Computed values

When the Zn_Si defect in Ti2Si (I4/mcm, No. 140) (1/8 substitution) is calculated with r2SCAN+D3(BJ)-ATM, the mean density of states in a window of roughly ±0.4 eV centred on EF is 0.687 states/eV per atom.
When GaAlTiLi (Pmm2, No. 25) is calculated with PBEsol, the mean density of states in a window of roughly ±0.4 eV centred on EF is 0.414 states/eV per atom.